DFT results

crystal  space group  case  functional  computed electronic band gap [eV]
SrGa2GeSiO8  P21/c  start: r²SCAN  GW (G0W0@r²SCAN)  6.7
Nb2O9V4  P31, no. 144  -  HSE  1.1
CoRh3O6  R-3m  -  r²SCAN+U  0.0
CoGaB  Immm  -  r²SCAN  0.0